Compound; Case; Method; Remark; Result
gaseous BCl2Br; name: bromodichloroborane; G0W0@ωB97X-D3(BJ)//ωB97X-D3(BJ); -; "negative of the energy of occupied level 1 relative to vacuum, counted from the highest, degenerate levels grouped 11.2 eV; negative of the energy of occupied level 2 relative to vacuum, counted from the highest, degenerate levels grouped 11.6 eV; negative of the energy of occupied level 3 relative to vacuum, counted from the highest, degenerate levels grouped 12.4 eV; negative of the energy of occupied level 4 relative to vacuum, counted from the highest, degenerate levels grouped 14.1 eV; negative of the energy of occupied level 5 relative to vacuum, counted from the highest, degenerate levels grouped 15.1 eV; negative of the energy of occupied level 6 relative to vacuum, counted from the highest, degenerate levels grouped 15.5 eV"
gaseous InH(NMe3); name: hydrido(trimethylamine)indium; G0W0@ωB97X-D3(BJ)//ωB97X-D3(BJ); -; negative of the energy of occupied level 1 relative to vacuum, counted from the highest, degenerate levels grouped 6.9 eV
gaseous TaMe3; name: trimethyltantalum; G0W0@ωB97X-D3(BJ)//ωB97X-D3(BJ); "not checked against measurements; a ground state's spin is unsure; spin-contaminated"; "negative of the energy of occupied level 1 relative to vacuum, counted from the highest, degenerate levels grouped 6.2 eV; negative of the energy of occupied level 2 relative to vacuum, counted from the highest, degenerate levels grouped 10.0 eV; negative of the energy of occupied level 3 relative to vacuum, counted from the highest, degenerate levels grouped 11.2 eV; negative of the energy of occupied level 4 relative to vacuum, counted from the highest, degenerate levels grouped 13.9 eV; negative of the energy of occupied level 5 relative to vacuum, counted from the highest, degenerate levels grouped 14.2 eV; negative of the energy of occupied level 6 relative to vacuum, counted from the highest, degenerate levels grouped 21.7 eV"
gaseous WCl5(OSiMe3); name: pentachloro(trimethylsiloxo)tungsten; G0W0@ωB97X-D3(BJ)//ωB97X-D3(BJ); not checked against measurements; "negative of the energy of occupied level 1 relative to vacuum, counted from the highest, degenerate levels grouped 10.7 eV; negative of the energy of occupied level 2 relative to vacuum, counted from the highest, degenerate levels grouped 11.3 eV; negative of the energy of occupied level 3 relative to vacuum, counted from the highest, degenerate levels grouped 11.5 eV; negative of the energy of occupied level 4 relative to vacuum, counted from the highest, degenerate levels grouped 11.5 eV; negative of the energy of occupied level 5 relative to vacuum, counted from the highest, degenerate levels grouped 12.2 eV; negative of the energy of occupied level 6 relative to vacuum, counted from the highest, degenerate levels grouped 13.2 eV"